{"compound": "C2 Pd2 Pt1", "space_group": "C2, no. 5", "system": "-4.5% isotropic strain within the (010) plane", "method": "optB88-vdW", "theoretical band gap [eV]": 0.00}
{"compound": "ordered Sn0.375Ge0.625", "space_group": "P-43m, no. 215", "method": "PBEsol", "theoretical band gap [eV]": 0.00}